Mg4Sb2O [I4/mmm]; DFT (r2SCAN); m_h* (ab plane) 0.71 m₀; c-axis hole effective mass 0.19 m₀
Be2Am2GeO7 [P-421m]; DFT (r2SCAN); unsigned on-site spin magnetic moment (Am, w/ SOC) 5.27 μB; total spin moment (SOC included) 11.69 μB per formula unit
Li2PbMoCl8 [P-1]; hybrid DFT (HSE06); theoretical minimum direct band gap 1.55 eV
barium scandium tin oxide (Ba2ScSnO6) [Fm-3m]; hybrid DFT (HSE06); theoretical band gap 0.00 eV
strontium platinum antimonide (SrPtSb) [P-6m2]; r²SCAN+rVV10; λ_dip (reflectance) 500 nm; reflectivity at the bottom of the spectral dip 35 %
GaHf5S8 [C2/m]; DFT (r2SCAN); stiffness matrix element C44 34.0 GPa; stiffness matrix element C55 30.6 GPa; stiffness matrix element C66 39.1 GPa; stiffness matrix element C15 1.7 GPa; stiffness matrix element C25 2.2 GPa; stiffness matrix element C35 12.5 GPa
Sr-In-Bi compound Sr3In2Bi3 [Cmcm]; r²SCAN+rVV10; EFG V_zz (In) -7.82 ×10²¹ V/m²; In-site field-gradient asymmetry parameter 0.95; magnitude of the In quadrupole coupling constant 146 MHz; highest In NQR frequency 22.4 MHz
Sc2SnP [R-3m]; DFT (r2SCAN); average interband contribution to Im(ε) in the 800–2500 nm range 26